Calculated properties

formula & space group & system & functional & remark & result \\
\hline
diamond (carbon) & - & W on a lattice site, charge +1, spin 1/2, about D2d symmetry, nucleus: C with 4 C at 1.52 to 1.55 Å, 3.94 Å from the atom with the most spin, mean of 8 alike & r²SCAN on HSE06 geometries & in a test radical the isotropic part was over 25% off the all-electron value & ¹³C Fermi contact term a 2.37 MHz; dipolar ¹³C hyperfine coupling constant T (A∥ = a_iso + 2T) 0.59 MHz \\
c-boron nitride & - & S-C pair (S_N–C_N), charge +1, spin 1/2, about Cs symmetry, nucleus: C with 4 B at 1.57 to 1.70 Å, part of the defect and with the most spin & r²SCAN on HSE06 geometries & in a test radical the isotropic part was over 25% off the all-electron value & ¹³C Fermi contact term a 41.5 MHz; dipolar ¹³C hyperfine coupling constant T (A∥ = a_iso + 2T) 38.8 MHz \\
3C-carborundum & F4̄3m, no. 216 & B-B pair (B_C–B_C), 3C polytype, charge -1, spin 1/2, about C2v symmetry, nucleus: C with 4 Si at 1.87 to 1.90 Å, 3.11 Å from the atom with the most spin, mean of 4 alike & DD-PBE0 on HSE06 geometries & - & ¹³C Fermi contact term a 1.54 MHz; dipolar ¹³C hyperfine coupling constant T (A∥ = a_iso + 2T) 1.09 MHz; atomic spin population (Voronoi partitioning) 0.009 electrons \\
monoclinic zirconium oxide & - & F-C pair (F_O–C_O), charge 0, spin 1/2, on the O site with 4 Zr at a mean 2.21 Å and the O site with 3 Zr at a mean 2.09 Å, about C1 symmetry, nucleus: C with 4 Zr at 2.20 to 2.27 Å, part of the defect and with the most spin & DD-PBE0 on HSE06 geometries & this charge is never the stable one & ¹³C Fermi contact term a 19.2 MHz; dipolar ¹³C hyperfine coupling constant T (A∥ = a_iso + 2T) 57.0 MHz; atomic spin population (Voronoi partitioning) 0.676 electrons \\